Computed values

Mo$_{3}$Ti$_{2}$ in R$\bar{3}$m by PBEsol → energy of formation -0.2 eV per atom
Zn5CdGeO8 in Immm by MACE-MPA-0 (machine-learned potential) → energy of formation -1.5 eV per atom
Ag$_{3}$Au$_{2}$ in R$\bar{3}$m by SCAN (remark: doubtful: it includes the strain energy of another functional's geometry) → energy of formation -0.1 eV per atom
Co$_{3}$Ge$_{2}$S$_{2}$ in R$\bar{3}$m by PBEsol → energy of formation -0.4 eV per atom
LaInS3 in Cmc21 by r2SCAN (remark: doubtful: it includes the strain energy of another functional's geometry) → energy of formation -1.6 eV per atom
MnAu2Ag6 in P-1 by r2SCAN (remark: doubtful: it includes the strain energy of another functional's geometry) → energy of formation -0.1 eV per atom
CuNb$_{4}$ in Fmmm by MACE-MPA-0 (machine-learned potential) → energy of formation 0.0 eV per atom
CdAu$_{2}$GeS$_{4}$ in Amm2 by HSE06 (remark: doubtful: it includes the strain energy of another functional's geometry) → energy of formation -0.1 eV per atom
InLi$_{2}$AgF$_{6}$ in R3 by vdW-DF3-opt1 (remark: doubtful: it includes the strain energy of another functional's geometry) → energy of formation -2.5 eV per atom
SrPbCl6 in R-3 by HSE06 (remark: doubtful: it includes the strain energy of another functional's geometry) → energy of formation -1.3 eV per atom
AlKFr$_{2}$Cl$_{6}$ in Fm$\bar{3}$m by r2SCAN → energy of formation -2.1 eV per atom
Ru$_{2}$MoNb$_{3}$ in P4/mmm by r2SCAN → energy of formation -0.3 eV per atom